Simulation summary

hybrid DFT (HSE06) gives the (110) surface of FeRhPdZn (F-43m) (8.4 Å film) a work function of 4.35 eV. HSE06@PBE gives the theta-aluminum(III) oxide (100) surface (5.7 Å film) an ionization energy of 8.33 eV. DFT (r2SCAN) predicts that the bismuth oxysulphide (100) surface (#58) (5.7 Å film) has a surface energy of 0.58 J/m2. r2SCAN+D3(BJ) gives the Zr6AlAs2 (10-10) surface (#189) (19.0 Å film) a surface energy of 2.05 J/m2. DFT-PBEsol predicts that a cerium atom occupying a tantalum lattice site in ditantalum pentoxide (#59) (25% Ce) (remark: doubtful: the moment doesn't fit the electron count, so bands are partly filled on this k-mesh) has a net spin moment of the cell of 0.810 μB and a largest spin moment on one atom of 0.213 μB. DFT (r2SCAN) predicts that the (10-10) surface of YbCuBi (P63mc) (11.9 Å film) has a mean distance to the nearest neighbour of 2.777 Å, a distance between the film's outermost nuclei of 10.90 Å and a shortest distance between two atoms of 2.646 Å. PET-OMat-S (machine-learned potential) predicts that a barium atom occupying a calcium lattice site in Ca2Cu3O5 (#65) (1 in 8) has a substitution energy of 1.12 eV. DFT-PBEsol predicts that TaMoSe4 (Pmma) (remark: doubtful: it includes the strain energy of another functional's geometry) has a formation energy of -0.76 eV/atom. DFT (r2SCAN) gives the Mn2Rh3Ge (11-20) surface (#164) (8.5 Å film) a net magnetic moment of 1.58 μB/atom. r2SCAN+rVV10+SOC gives a zinc atom occupying a palladium lattice site (site 1 of 3) in Pd4Ni2Ge2Si (#38) (1 in 16) (remark: doubtful: it includes the strain energy of another functional's geometry) a substitution energy of 0.89 eV. SevenNet-0 (machine-learned potential) gives a neutral hafnium-site vacancy in HfTiTe4 (#164) (36-atom cell, from the pure elements) (remark: doubtful: it includes the strain energy of another functional's geometry) a formation energy of 2.98 eV. hybrid DFT (HSE06) gives Ni2AuAgPb4 (P2/m) a density of states within about 0.4 eV of the Fermi level of 0.457 states/eV per atom. DFT (r2SCAN) gives the Nb3Al2 (100) surface (#127) (10.4 Å film) a surface energy of 2.63 J/m2. CAM-B3LYP gives a neutral O vacancy (next to 1 Ca, 1 In and 1 Os) in Ca2OsInO6 (P21/c) (40-atom cell) (remark: not the ground state) a calculated widest gap near the Fermi level of 4.742 eV, a calculated gap between filled and empty levels of 4.742 eV, a net spin moment of the cell of 12 μB and a largest spin moment on one atom of 1.730 μB. EV93 predicts that Nb substituting for Ti (site 2 of 3) in Ti5Cu3 (P4/mmm) (1 in 20) has a density of states within about 0.4 eV of the Fermi level of 0.949 states/eV per atom. DFT-PBEsol predicts that MnRuCoSn (#216) has a lattice constant a of 6.046 Å, a density of 10.03 g/cm³, a mean distance to the nearest neighbour of 2.618 Å and a shortest distance between two atoms of 2.618 Å.